Computed values

| Compound | Space group | System | Theory | Remark | Result | measured |
|---|---|---|---|---|---|---|
| tetragonal perovskite BaTiO3 | - | under 4 GPa | PBEsol | doubtful | lowest optical phonon frequency at Γ (imaginary shown as negative) -77.23 cm^-1; birefringence (n_e − n_o) -0.074 | BaTiO3 (P4mm) at ambient pressure: size of the birefringence 0.064 (single crystal, at 600 nm) |
| B4P2AsSb | Cm | - | MACE-MPA-0 (machine-learned potential) | - | lowest optical phonon frequency at Γ (imaginary shown as negative) 109.9 cm^-1 | - |
| YIn2GaN4 | I4/mmm | - | r²SCAN | - | volume per atom 12.5 Å^3/atom | - |
| KFeCr2O8 | C2/m | +1% (001) biaxial strain | PBE | - | longest Cr–neighbour distance in the first coordination sphere 1.685 Å; strain along the (001) plane normal -0.867 % | - |
| BiSbO2S2 | Cmmm | - | r²SCAN | doubtful | near-Fermi-level density of states (DOS, window half-width ≈ 0.2 eV) 0.142 states/eV per atom | - |
| GaAl3N4 | Cm | - | PBEsol | - | low-frequency dielectric constant 9.0 | - |
| BaPbTi2O6 | P4/mmm | - | PBE | - | volume per atom 12.8 Å^3/atom | - |
| Ga3AlAs4 | P3m1 | - | LDA | - | computed minimum direct band gap 0.623 eV | Ga0.75Al0.25As (alloy, F-43m): band gap 1.81 eV (film, 300 K, direct, reflectivity) |
| CoH3 | R-3c | - | PBE | - | near-Fermi-level density of states (DOS, window half-width ≈ 0.4 eV) 0.233 states/eV per atom | - |
| BaPd2As2 | P4/mmm | - | PW91 | - | near-Fermi-level density of states (DOS, window half-width ≈ 0.2 eV) 0.399 states/eV per atom | - |
| InGaO3 | R32 | - | PBE | - | computed minimum direct band gap 1.573 eV | InGaO3 (β-Ga2O3 type, C2/m): band gap 3.3 eV (approximate) |
| PbZnSb4O12 | P-31m | - | PBEsol | - | computed minimum direct band gap 2.196 eV | - |
| FeMn2Ni | P4/mmm | - | r²SCAN | not the ground state | net spin moment 2.43 μ_B/atom | - |
| pyrochlore Lu2Hf2O7 | Fd-3m | - | r2SCAN+rVV10 | without LO-TO splitting | highest-frequency Γ mode without LO–TO splitting 817 cm^-1 | - |
| MoS2 | - | isolated sheet, +1.6% in-plane uniaxial strain perpendicular to the shortest lattice vector | r²SCAN | - | electron affinity (EA) 4.54 eV | - |
| beta-Si3N4 | - | - | PBE | - | cell length a 7.664 Å; c-axis lattice parameter 2.926 Å; mass per unit volume 3.130 g/cc; average nearest-neighbor distance 1.745 Å; shortest N nearest-neighbour distance 1.743 Å; longest N–neighbour distance in the first coordination sphere 1.749 Å | a = 7.608, c = 2.911 Å (hexagonal, 298 K, hexagonal form with the shorter c axis), density 3.2 g/cm³ (ceramic, hot-pressed, >95% Si3N4) |
| SnGeS2Se2 | - | isolated sheet, -1% uniaxial strain along the shortest lattice vector | WC | - | energy relative to the unstrained structure 0.919 meV per atom; in-plane uniaxial stress (+ tensile, − compressive) -0.716 N/m | - |
| ThBi2 | P4/nmm | - | r²SCAN | - | cell length a 4.542 Å; c-axis lattice parameter 9.374 Å; mass per unit volume 11.16 g/cc; average nearest-neighbor distance 3.278 Å; shortest Th nearest-neighbour distance 3.311 Å; longest Th–neighbour distance in the first coordination sphere 3.458 Å | a = 4.492 Å (C38) |
| MgCuO2 | P-6m2 | - | PBEsol | - | ΔH_f -1.65 eV/atom | - |
| GeGa2Te4 | I-4m2 | on the lattice of GeSc2Te4 | PBEsol | without LO-TO splitting | highest-frequency Γ mode without LO–TO splitting 163 cm^-1 | - |
| ScRuP | P-62m | +1% (0001) biaxial strain | PBE | - | strain along the (0001) plane normal -0.736 % | - |
| rutile TiO2 | - | - | B3LYP | - | computed bandgap energy 3.59 eV | band gap 3.05 eV (rutile, 298 K) |
| IrMoO5 | Amm2 | +4.5% (001) biaxial strain | r²SCAN | - | near-Fermi-level density of states (DOS, window half-width ≈ 0.2 eV) 0.326 states/eV per atom | - |
| ZrSnSe4 | - | isolated sheet | r²SCAN | - | near-Fermi-level density of states (DOS, window half-width ≈ 0.2 eV) 0.152 states/eV per atom | - |